formula  space group  method  result
Sn2Ga3Ni5  Cmcm  DFT-r2SCAN  states at Fermi level with spin-orbit coupling 0.39 per eV per atom
Zn4Fe3  P63/m  DFT-r2SCAN  magnetic moment 0.0 μB per atom
TlCd3Ba4  I4/mmm  DFT-r2SCAN  permittivity at 633 nm (ε1) -7.1; permittivity at 633 nm (ε2) 14
Pb2Ca6NH  Fm-3m  r2SCAN shifted to the HSE06 gap  direct absorption at 589 nm 34 per μm; efficiency of an ideal solar cell 0.5 μm thick by direct absorption 31.7 %
half-Heusler BiNiSc  F-43m  r2SCAN shifted to the HSE06 gap + spin-orbit coupling  direct absorption at 589 nm 44 per μm; efficiency of an ideal solar cell 0.5 μm thick by direct absorption 0.9 %
TiPd3Pt6  P21/m  DFT-r2SCAN  formation energy -0.4 eV per atom
TaTlSe3  Pnma  r2SCAN+rVV10  electrons per atom (filled shells, Tl 6s) 1.8; band centre from the valence band top (filled shells, Tl 6s) -4.56 eV; electrons per atom (filled shells, Tl 6p) 1.0; electrons per atom (filled shells, Ta 5d) 3.6; electrons per atom (filled shells, Se 4p) 4.4; band centre from the valence band top (filled shells, Se 4p) -2.61 eV
Zr2Pt3Au3  R32  DFT-r2SCAN  interband ε2 (3 eV) 18; interband ε2 (5 eV) 13
Sn4Mn3CaO12  Im-3  r2SCAN+U  shear modulus 88.5 GPa; Young's modulus 229 GPa; Poisson ratio 0.29; density 6.08 g/cm³; hydrostatic bulk modulus 186 GPa; universal anisotropy index 0.06
CrGaCu2O4  P-3m1  GW (G0W0@r2SCAN)  quasiparticle weight at valence top 0.69; quasiparticle weight at conduction bottom 0.75
Ga2InY2  P4/mbm  DFT-r2SCAN  plasma frequency 3.42 eV; rms Fermi velocity 4.20 ×10⁵ m/s; resistivity times mean free path 19.2 ×10⁻¹⁶ Ω m²; lowest plasma frequency 3.37 eV; highest plasma frequency 3.44 eV; resistivity times mean free path along best axis 18.9 ×10⁻¹⁶ Ω m²
ZrFe2P2  P-3m1  DFT-r2SCAN  mean Bader basin volume (Zr) 13.3 Å³; mean Bader basin volume (Fe) 11.7 Å³; mean Bader basin volume (P) 18.6 Å³